beta-silver orthovanadate / r²SCAN / crystal density: 6.00 g/cm^3 / E_hull (compound itself excluded from the hull): 37 meV/atom / cohesive energy: 4.31 eV per atom
cubic LuRu2Sn (No. 225) / r²SCAN / crystal density: 12.00 g/cm^3 / E_hull (compound itself excluded from the hull): 62 meV/atom / cohesive energy: 5.48 eV per atom / N(E_F): 1.04 per eV per atom
orthorhombic InSiPS2 (No. 18) / r2SCAN+rVV10 / crystal density: 3.15 g/cm^3 / E_hull (compound itself excluded from the hull): 58 meV/atom / cohesive energy: 3.97 eV per atom
BNO4 (P21/c) / r2SCAN+rVV10 / crystal density: 2.09 g/cm^3 / E_hull (compound itself excluded from the hull): 44 meV/atom / cohesive energy: 4.90 eV per atom
trigonal Ta5N3 (No. 157) / r²SCAN / crystal density: 15.50 g/cm^3 / E_hull (compound itself excluded from the hull): 93 meV/atom / cohesive energy: 7.79 eV per atom / N(E_F): 0.36 per eV per atom
Zr3N (P6322) / r²SCAN / crystal density: 6.52 g/cm^3 / cohesive energy: 6.50 eV per atom / N(E_F): 0.385 per eV per atom
triclinic La2ZnRhSe6 (No. 2) / r2SCAN+rVV10 / crystal density: 6.72 g/cm^3 / E_hull (compound itself excluded from the hull): 60 meV/atom / cohesive energy: 4.66 eV per atom
monoclinic Ba2GaO3 (No. 4) / r²SCAN / crystal density: 5.61 g/cm^3 / E_hull (compound itself excluded from the hull): 31 meV/atom / cohesive energy: 5.09 eV per atom
tetragonal YScHfO5 (No. 139) / r²SCAN / crystal density: 5.39 g/cm^3 / cohesive energy: 7.35 eV per atom
tetragonal ScWCu2C (No. 139) / r²SCAN / crystal density: 9.21 g/cm^3 / E_hull (compound itself excluded from the hull): 241 meV/atom / cohesive energy: 5.54 eV per atom / N(E_F): 0.32 per eV per atom
triclinic Ga5RuO4 (No. 2) / r²SCAN / crystal density: 7.36 g/cm^3 / E_hull (compound itself excluded from the hull): 86 meV/atom / cohesive energy: 4.63 eV per atom / N(E_F): 0.03 per eV per atom
hexagonal TiW3Si2 (No. 178) / r²SCAN / crystal density: 12.48 g/cm^3 / E_hull (compound itself excluded from the hull): 26 meV/atom / cohesive energy: 6.66 eV per atom / N(E_F): 0.56 per eV per atom
monoclinic FeGa2S5 (No. 4) / r2SCAN+rVV10 / crystal density: 4.16 g/cm^3 / E_hull (compound itself excluded from the hull): 108 meV/atom / cohesive energy: 3.91 eV per atom
orthorhombic SrMgIn2O5 (No. 63) / r²SCAN / crystal density: 6.16 g/cm^3 / E_hull (compound itself excluded from the hull): 56 meV/atom / cohesive energy: 4.85 eV per atom
rhombohedral Ga7B3 (No. 166) / r²SCAN / crystal density: 5.10 g/cm^3 / E_hull (compound itself excluded from the hull): 182 meV/atom / cohesive energy: 3.66 eV per atom / N(E_F): 0.21 per eV per atom
tetragonal TiCrGe (No. 129) / r²SCAN / crystal density: 6.26 g/cm^3 / E_hull (compound itself excluded from the hull): -11 meV/atom / cohesive energy: 4.48 eV per atom / N(E_F): 0.47 per eV per atom